{"formula": "α-cristobalite SiO2(101) slab with single (Q3) silanols at a coverage of 4.9 nm⁻²", "case": "adsorbed product of the step O-Cu(hfac)* + HCOOH → O-Cu(O2CH)* + Hhfac (earlier: Cu(hfac)2 binds at O-H and loses hfac as Hhfac), adsorbed at a surface density of 0.61 × 10¹⁴ per cm²", "xc": "r²SCAN on r²SCAN+rVV10 geometries", "remark": "the product may have lower forms", "change in the vacuum energy level from the adsorbate-free to the adsorbate-covered surface [eV]": -0.24}
{"formula": "CuCp adsorbed on Al/Cu-terminated η2-CuAl(001) (axes b < c < a)", "xc": "rev-vdW-DF2", "Bader net charge Q_ads [e]": -0.54, "adsorption-induced work function shift Δφ for a surface area of 1.23 nm² per adsorbate [eV]": -0.25, "highest adsorbate normal-mode frequency (harmonic approximation) [1/cm]": 3155}
{"formula": "H3PO4-assisted hydrolysis of the Ge–Si bond in the SiGe cluster model GeH(OH)2-SiH3 in aqueous solution", "case": "3 additional explicit water molecules, 1 M etchant, direct pathway without adduct formation", "xc": "LC-ωPBE-D3(BJ)/SMD//B3LYP-D4", "remark": "this method missed its lab check; ωB97M-V's barriers for Ge and SiGe are far above those from measured etch rates", "overall free-energy barrier ΔG‡ (25 °C, largest climb from the reactants or any earlier minimum) [kJ mol⁻¹]": 170.5, "log10 of the Eyring rate constant per bond (s⁻¹) at 25 °C and 1 M etchant": -17.1}
{"formula": "a 2-atom Fe cluster on monolayer MoSe2", "case": "lowest flat-lying form", "xc": "r²SCAN+rVV10", "remark": "the flat form isn't level", "shortest Fe-Fe distance in the cluster [Å]": 2.22, "shortest adsorbate–Se(surface) distance [Å]": 2.31, "sum of the Bader charges of the cluster atoms [e]": 0.62, "Hirshfeld net spin population N↑ − N↓ of the cluster [μ_B]": 6.2, "adhesion energy from a single-point free-cluster reference at the supported geometry (positive if bound) [eV]": 1.87}